DFT results

* trisilylamine adsorbed on bare TiN(100), coverage 0.86 per nm², intact: r²SCAN+rVV10 (remark: at best metastable, as a reacted form is lower in r2SCAN+rVV10) adsorbate net charge from Bader analysis 0.04 e, ΔΦ_ads 0.26 eV
* Ru(Me-amd)2 adsorbed on Ru/Si-terminated CsCl-type RuSi(110), Me-amd: N,N'-dimethylacetamidinate: rev-vdW-DF2 q_ads (Bader) -1.13 e, work-function difference between the surface with and without the adsorbate, one adsorbate per 1.7 nm² -1.52 eV, highest harmonic vibrational frequency of the adsorbate 3068 1/cm
* SiHMe3 adsorbed on bare NiAl(110), coverage 1.08 per nm², intact: r²SCAN+rVV10 adsorbate net charge from Bader analysis 0.04 e, ΔΦ_ads -1.00 eV
* RuCp2 adsorbed on hydroxylated monoclinic HfO2(-111), with 2.3 terminal OH, 2.3 bridging OH and 2.3 H2O per nm², coverage 0.76 per nm², intact: r²SCAN+rVV10 adsorbate net charge from Bader analysis 0.05 e, adsorbate-induced shift of the vacuum level -0.66 eV
* atomic O adsorbed on Si-terminated ZrSi2(021) (axes c < a < b): rev-vdW-DF2 q_ads (Bader) -1.45 e, work-function difference between the surface with and without the adsorbate, one adsorbate per 0.92 nm² 0.01 eV, highest harmonic vibrational frequency of the adsorbate 580 1/cm
* CHCC/Mo(111) adsorption system: rev-vdW-DF2 q_ads (Bader) -1.74 e, work-function difference between the surface with and without the adsorbate, one adsorbate per 1.2 nm² -0.07 eV, highest harmonic vibrational frequency of the adsorbate 3047 1/cm
* C2H2 adsorbed on α-cristobalite SiO2(101) with 4.9 single silanols per nm², coverage 0.61 per nm², intact: r²SCAN+rVV10 (remark: at best metastable, as a reacted form is lower in r2SCAN+rVV10; some Bader basins are ill defined) adsorbate net charge from Bader analysis 0.04 e
* CH3CH2CH2C on Si-terminated tetragonal WSi2(112): rev-vdW-DF2 q_ads (Bader) -1.61 e, work-function difference between the surface with and without the adsorbate, one adsorbate per 1.24 nm² -0.26 eV, highest harmonic vibrational frequency of the adsorbate 3002 1/cm
* SiH3 on acac-precovered Rh(111) (1.9 acac/nm²), 1.57 nm² cell, acac: acetylacetonate: rev-vdW-DF2 (remark: an adsorbed state may be short-lived) q_ads (Bader) 0.73 e, work-function difference between the surface with and without the adsorbate 0.03 eV, highest harmonic vibrational frequency of the adsorbate 2120 1/cm
* Al(N(CH3)2)(iPr-amd) adsorbed on Al-terminated θ-CuAl2(001), iPr-amd: N,N'-diisopropylacetamidinate: rev-vdW-DF2 q_ads (Bader) -0.18 e, work-function difference between the surface with and without the adsorbate, one adsorbate per 1.83 nm² -0.92 eV, highest harmonic vibrational frequency of the adsorbate 3076 1/cm
* S adatom on H-terminated Si(111) (one H per top-layer Si atom), coverage 0.87 per nm²: r²SCAN+rVV10 (remark: at best metastable, as a reacted form is lower in r2SCAN+rVV10; a bond of the surface opens; some Bader basins are ill defined) adsorbate net charge from Bader analysis -1.36 e
* SiHCl3 adsorbed on a bare RuAl(110) slab, coverage 1.00 per nm², intact: r²SCAN+rVV10 (remark: at best metastable, as a reacted form is lower in r2SCAN+rVV10) adsorbate net charge from Bader analysis -0.04 e, ΔΦ_ads -0.60 eV
* SiF4/a-Si3N4 (4.3 NH2 nm⁻², 4.3 NH nm⁻²), coverage 0.86 per nm², intact: r²SCAN+rVV10 (remark: one small patch, and a learned potential made the glass; the surface is metastable, as it has a lower form; at best metastable, as a reacted form is lower in r2SCAN+rVV10) adsorbate net charge from Bader analysis -0.12 e, adsorbate-induced shift of the vacuum level 0.97 eV
* CH3 adsorbed on bare α-Al2O3(0001), coverage 0.73 per nm², intact: r²SCAN+rVV10 adsorbate net charge from Bader analysis -0.03 e, adsorbate-induced shift of the vacuum level -0.35 eV, absolute Hirshfeld spin moment of the adsorbate 0.76 μB
* surface-bound CCCC on silicon-terminated Mo3Si(110): rev-vdW-DF2 q_ads (Bader) -3.41 e, work-function difference between the surface with and without the adsorbate, one adsorbate per 1.35 nm² 0.04 eV, highest harmonic vibrational frequency of the adsorbate 1269 1/cm
* Co(NO)(ads) on CoAl(110) with Al/Co termination: rev-vdW-DF2 q_ads (Bader) -0.42 e, work-function difference between the surface with and without the adsorbate, one adsorbate per 0.91 nm² 0.15 eV, highest harmonic vibrational frequency of the adsorbate 1801 1/cm
* SiH3_ad on the NiSi(111) facet terminated by both Ni and Si and already bearing CH3 at a surface density of 5.2 nm⁻², 1.16 nm² cell: rev-vdW-DF2 q_ads (Bader) -0.07 e, work-function difference between the surface with and without the adsorbate -0.01 eV, highest harmonic vibrational frequency of the adsorbate 2126 1/cm
* TMA/Cu(110) (clean surface), coverage 0.93 per nm², intact: r²SCAN+rVV10 adsorbate net charge from Bader analysis 0.23 e, ΔΦ_ads -0.52 eV
* adsorbed CHNH on ε-TaN(10-11) (N termination): rev-vdW-DF2 q_ads (Bader) -1.15 e, work-function difference between the surface with and without the adsorbate, one adsorbate per 1.12 nm² -0.39 eV, highest harmonic vibrational frequency of the adsorbate 3415 1/cm
* MeSH adsorbed on hydroxylated monoclinic ZrO2(-111), with 4.5 bridging OH per nm², coverage 0.75 per nm², intact: r²SCAN+rVV10 (remark: at best metastable, as a reacted form is lower in r2SCAN+rVV10) adsorbate net charge from Bader analysis 0.04 e, adsorbate-induced shift of the vacuum level -0.25 eV
* aniline adsorbed on bare CoSi2(111), ending in a Si-Co-Si trilayer, coverage 0.91 per nm², intact: r²SCAN+rVV10 adsorbate net charge from Bader analysis 0.00 e, ΔΦ_ads -1.22 eV
* SiHF adsorbed on Ni-terminated δ-Ni2Si(100) (axes b < a < c): rev-vdW-DF2 q_ads (Bader) 0.20 e, work-function difference between the surface with and without the adsorbate, one adsorbate per 1.05 nm² 0.25 eV, highest harmonic vibrational frequency of the adsorbate 1515 1/cm
* SiCl4 on unpassivated, bare Pd(111), coverage 0.95 per nm², intact: r²SCAN+rVV10 (remark: at best metastable, as a reacted form is lower in r2SCAN+rVV10) adsorbate net charge from Bader analysis -0.05 e, ΔΦ_ads 0.15 eV
* atomic H adsorbed on GaN(0001), with three F for every four top Ga atoms, coverage 0.95 per nm²: r²SCAN+rVV10 (remark: distant slab atoms move, so it may depend on the cell's size; the slab has an unscreened polarization field; a bond of the surface opens) adsorbate net charge from Bader analysis 0.40 e, adsorbate-induced shift of the vacuum level -0.78 eV, absolute Hirshfeld spin moment of the adsorbate 0.02 μB
* OH/Ir(211) adsorption system: rev-vdW-DF2 q_ads (Bader) -0.41 e, work-function difference between the surface with and without the adsorbate, one adsorbate per 1.09 nm² -0.12 eV, highest harmonic vibrational frequency of the adsorbate 3590 1/cm
* ZnBr adsorbed on W(110): rev-vdW-DF2 (remark: some starts fell apart, so it may be short-lived) q_ads (Bader) -0.35 e, work-function difference between the surface with and without the adsorbate, one adsorbate per 1.14 nm² -0.18 eV, highest harmonic vibrational frequency of the adsorbate 190 1/cm
* Ta(NMe2)5 adsorbed on AlN(0001), with NH2 on three in four of the top Al atoms and NH3 on the rest, coverage 1.00 per nm², intact: r²SCAN+rVV10 (remark: the slab has an unscreened polarization field) adsorbate net charge from Bader analysis 0.00 e, adsorbate-induced shift of the vacuum level -0.31 eV
* Ti(cyclo[CCHCHCHCH]) adsorbed on Si-terminated C54-TiSi2(111): rev-vdW-DF2 q_ads (Bader) 0.05 e, work-function difference between the surface with and without the adsorbate, one adsorbate per 1.36 nm² -0.31 eV, highest harmonic vibrational frequency of the adsorbate 3145 1/cm
* CCHCHCC(CHC)CHO/Ru(10-15) adsorption system: rev-vdW-DF2 q_ads (Bader) -2.09 e, work-function difference between the surface with and without the adsorbate, one adsorbate per 1.35 nm² -0.25 eV, highest harmonic vibrational frequency of the adsorbate 3015 1/cm
* BO(ads) on CoSi(100) with Co/Si termination: rev-vdW-DF2 q_ads (Bader) -0.65 e, work-function difference between the surface with and without the adsorbate, one adsorbate per 1.17 nm² 0.18 eV, highest harmonic vibrational frequency of the adsorbate 1420 1/cm
* Ru(EtCp)2 adsorbed on amorphous InGaZnO4 with 6.9 OH per nm², coverage 0.86 per nm², intact: r²SCAN+rVV10 (remark: one small patch, and a learned potential made the glass; the surface is metastable, as it has a lower form) adsorbate net charge from Bader analysis 0.05 e, adsorbate-induced shift of the vacuum level -0.40 eV
* SiH4 adsorbed on hydroxylated MgO(111), with 13.1 bridging OH per nm², coverage 1.09 per nm², intact: r²SCAN+rVV10 adsorbate net charge from Bader analysis 0.01 e, adsorbate-induced shift of the vacuum level 0.07 eV